Pb substituting for In in CuAu-ordered InGaP2 [P-4m2] (1 in 8) was studied in PBEsol, where its computed largest energy gap near the Fermi level equals 0.577 eV and its computed E_LUMO − E_HOMO equals 0.000 eV. As measured, undoped Ga0.5In0.5P (alloy, F-43m) has a band gap of 1.98 eV.